Calculations on NiRhAl$_2$ (P3m1, No. 156) (keeping the NiCuAl$_2$ lattice) with r²SCAN yield a calculated band gap of 0.0 eV. Calculations on carbon disulphide (Pa-3, No. 205) with DD-r2SCANH yield a calculated band gap of 6.2 eV.